Computed values

1. orthorhombic Ba5In2As6 (#55): r2SCAN+rVV10 effective hole mass along the crystallographic c axis 0.27 m0, hole effective mass along b 1.0 m0, hole effective mass along the a axis 15 m0
2. tetragonal Na3AsS4 (#114): r²SCAN effective mass of holes in the a–b plane 1.6 m0, effective hole mass along the crystallographic c axis 1.3 m0